First-principles data

SevenNet-0 (machine-learned potential) run on Pb2SbVO6 (Pmm2), -0.5% uniaxial strain along [010] finished: strain energy per atom = 0.188 meV per atom, tension-positive uniaxial stress = -0.828 GPa
PBEsol run on ordered Cd0.2Zn0.8O (Cm), -1.6% (001) biaxial strain finished: longest Zn–neighbour distance in the first coordination sphere = 1.982 angstrom, out-of-plane strain normal to (001) = 2.235 %
PBE+U run on Cu2ScAlO4 (C2/m) finished: electron effective mass = 0.57 m₀
GFN1-xTB (tight binding) run on Pb6MgSe7 (R-3m) (remark: without LO-TO splitting) finished: top zone-centre optical mode = 205 cm⁻¹
GW (G₀W₀@PBE) run on 2H-SnS2 (P-3m1), +0.75% shear strain between [11-20] and [0001] (remark: doubtful: the k-points may have missed a band edge, or a crossing of bands) finished: calculated bandgap = 1.99 eV [measured: unstrained SnS2 (P-3m1): band gap = 2.2 eV (298 K, direct)]
PBE run on AlBN2 (P3m1), -1.2% uniaxial strain along [0001] finished: calculated lowest direct bandgap = 5.102 eV
MACE-MPA-0 (machine-learned potential) run on HgCdSTe (R3m) finished: formation energy per atom = -0.34 eV/atom
PET-OMat-S (machine-learned potential) run on TiNbS4 (P21/c) (remark: without LO-TO splitting) finished: top zone-centre optical mode = 402 cm⁻¹
GFN1-xTB (tight binding) run on W2NbS3Se3, sheet finished: electronic density of states near the Fermi level (within about 0.2 eV) = 0.658 states/eV per atom
HSE06 run on PbCaTi2O6 (P4/mmm) finished: calculated bandgap = 3.29 eV
PBE run on HgZnOSe (P3m1) finished: electronic density of states near the Fermi level (within about 0.2 eV) = 0.314 states/eV per atom, avg. Fermi velocity v_F = 2.644 10⁵ m/s
PBE run on TaMo (Cmmm) finished: average volume per atom = 16.9 Å3/atom
AM05 run on Ti4CN3 (Cmmm), +0.5% (100) biaxial strain finished: electronic density of states near the Fermi level (within about 0.2 eV) = 0.356 states/eV per atom, strain energy per atom = 1.033 meV per atom, mean biaxial stress (tension positive) = 3.094 GPa
PBE run on yttrium nitride (P63/mmc), NiAs-type before relaxation finished: incompressibility = 146 GPa
LDA run on WN (P63mc), +1% uniaxial strain along [0001] finished: electronic density of states near the Fermi level (within about 0.4 eV) = 0.404 states/eV per atom
r²SCAN+rVV10 run on C15 KBi2 finished: average volume per atom = 35.6 Å3/atom
HSE06 run on GaSc5N6 (P-6m2), uniaxial [0001] strain of +1.5% finished: calculated lowest direct bandgap = 2.447 eV
B3LYP run on tetragonal lead titanate (P4mm), uniaxial [110] strain of +1.5% finished: calculated lowest direct bandgap = 4.478 eV
PET-OMAD-S (machine-learned potential) run on HfWO4 (Cmmm), -1% biaxial strain in the (001) plane finished: average volume per atom = 11.7 Å3/atom
PBEsol run on Co2AgPd2Si5 (P4mm) finished: calculated bandgap = 0.00 eV
PBE run on strontium stannate (Imma) (remark: doubtful: it includes the strain energy of another functional's geometry) finished: energy relative to the Pm-3m phase = -36.65 meV per atom
PBEsol run on InLi7O4 (Pmmm) finished: formation energy per atom = -1.44 eV/atom
SevenNet-0 (machine-learned potential) run on Cd2AsI (P3m1) finished: incompressibility = 17 GPa
HSE06@PBE run on Ge2N2O (Cmc21) finished: calculated bandgap = 3.96 eV